Calculated properties

compound & symmetry & system & functional & remark & result \\
\hline
Zn$_3$HfMg$_2$ & P4/mmm, no. 123 & - & DFT (PBEsol) & - & average DOS within approximately ±0.2 eV of the Fermi level 0.380 states/eV per atom; shear modulus (VRH average) 44.68 GPa; aggregate Young's modulus Y (VRH) 111.3 GPa; single-crystal elastic constant C11 111.2 GPa; single-crystal elastic constant C12 59.60 GPa; single-crystal elastic constant C13 55.43 GPa \\
CoRhMnTi (110) surface & F$\bar{4}$3m, no. 216 & 4.2 Å film & AM05 & - & average DOS within approximately ±0.2 eV of the Fermi level 0.874 states/eV per atom; spin polarization around the Fermi energy 3.69 %; maximum atom-resolved spin moment 3.629 μB \\
Mn$_2$LuGe$_2$ (100) surface & I4/mmm, no. 139 & 7.7 Å film & HSE06 hybrid DFT & - & average DOS within approximately ±0.2 eV of the Fermi level 0.393 states/eV per atom; spin polarization around the Fermi energy 30.02 %; maximum atom-resolved spin moment 3.869 μB \\
Cu$_2$PSe$_4$ (101) surface & I$\bar{4}$2m, no. 121 & 9.7 Å film & r2SCAN+SOC & - & average DOS within approximately ±0.2 eV of the Fermi level 0.778 states/eV per atom \\
Cu$_2$AgPd$_3$ (10$\bar{1}$0) surface & P$\bar{3}$m1, no. 164 & 7.1 Å film & HSE06 hybrid DFT & - & average DOS within approximately ±0.2 eV of the Fermi level 0.377 states/eV per atom \\
PtPd4Cu4 & I4/mmm & (001) surface, 5.6 Å film & r2SCAN+rVV10 & - & average DOS within approximately ±0.2 eV of the Fermi level 0.765 states/eV per atom \\
Ag$_6$Ba$_2$As$_5$ (101) surface & I4/mmm, no. 139 & 8.9 Å film & BEEF-vdW & - & average DOS within approximately ±0.2 eV of the Fermi level 0.354 states/eV per atom \\
L12 InAg$_3$ (311) surface & - & 3.7 Å film & WC & doubtful & average DOS within approximately ±0.2 eV of the Fermi level 0.468 states/eV per atom \\
RhLaGeO (100) surface & P4/nmm, no. 129 & 6.2 Å film & GAM & - & average DOS within approximately ±0.2 eV of the Fermi level 0.398 states/eV per atom \\
AlHf$_2$B$_6$ & P6/mmm, no. 191 & - & DFT (PBEsol) & - & average DOS within approximately ±0.2 eV of the Fermi level 0.141 states/eV per atom; shear modulus (VRH average) 193.8 GPa; aggregate Young's modulus Y (VRH) 458.4 GPa; single-crystal elastic constant C11 550.3 GPa; single-crystal elastic constant C12 106.8 GPa; single-crystal elastic constant C13 122.1 GPa \\
Y2SnC & R-3m & - & HSE06 hybrid DFT & - & average DOS within approximately ±0.2 eV of the Fermi level 0.234 states/eV per atom; mean carrier speed at the Fermi energy 7.672 10⁵ m/s \\
InAgAu$_2$ (100) surface & I$\bar{4}$m2, no. 119 & 10.2 Å film & DFT-LDA & doubtful & average DOS within approximately ±0.2 eV of the Fermi level 0.303 states/eV per atom \\
CuSrGe & I4$_1$md, no. 109 & - & vdW-DF3-opt1 & - & average DOS within approximately ±0.2 eV of the Fermi level 0.481 states/eV per atom \\
V2Al3 & P4/m & (100) surface, 9.0 Å film & DFT (PBEsol) & - & average DOS within approximately ±0.2 eV of the Fermi level 0.785 states/eV per atom \\
Pt$_4$La$_4$Sr & - & (100) slab, about 10 Å thick (on the ordered crystal's own axes), with Y for the outermost La & v2-sregTM & - & average DOS within approximately ±0.2 eV of the Fermi level 0.677 states/eV per atom \\
ScYSe$_2$ (11$\bar{2}$0) surface & R3m, no. 160 & 5.7 Å film & BEEF-vdW & - & average DOS within approximately ±0.2 eV of the Fermi level 0.675 states/eV per atom \\
AgPtZrMg & F$\bar{4}$3m, no. 216 & - & DFT (PBEsol) & - & average DOS within approximately ±0.2 eV of the Fermi level 0.686 states/eV per atom; mean carrier speed at the Fermi energy 4.221 10⁵ m/s; shear modulus (VRH average) 37.88 GPa; aggregate Young's modulus Y (VRH) 103.8 GPa; single-crystal elastic constant C11 164.3 GPa; single-crystal elastic constant C12 118.4 GPa \\
ZnRh$_2$Y$_2$ (010) surface & Immm, no. 71 & 11.6 Å film & optB88-vdW & - & average DOS within approximately ±0.2 eV of the Fermi level 0.550 states/eV per atom \\
Y2InP & R-3m & (11-20) surface, 7.7 Å film & HSE06 hybrid DFT & - & average DOS within approximately ±0.2 eV of the Fermi level 0.452 states/eV per atom \\
TaMoS2Se2 & P2/m & sheet, 1 layer & HSEsol & - & average DOS within approximately ±0.2 eV of the Fermi level 0.304 states/eV per atom \\
ScYSb (100) surface & P4/nmm, no. 129 & 8.6 Å film & HSE03 & - & average DOS within approximately ±0.2 eV of the Fermi level 0.951 states/eV per atom \\
CoNbSi & P4/nmm, no. 129 & - & r2SCAN+rVV10 & - & average DOS within approximately ±0.2 eV of the Fermi level 0.452 states/eV per atom \\
Bi$_5$Au$_3$Sb (10$\bar{1}$0) surface & P31m, no. 157 & 17.6 Å film & DFT (PBEsol) & - & average DOS within approximately ±0.2 eV of the Fermi level 0.503 states/eV per atom \\
GaRhSr$_2$ & R3m, no. 160 & - & DFT (PBEsol) & - & average DOS within approximately ±0.2 eV of the Fermi level 0.747 states/eV per atom; shear modulus (VRH average) 8.46 GPa; aggregate Young's modulus Y (VRH) 23.00 GPa; single-crystal elastic constant C11 62.44 GPa; single-crystal elastic constant C12 41.29 GPa; single-crystal elastic constant C13 11.64 GPa \\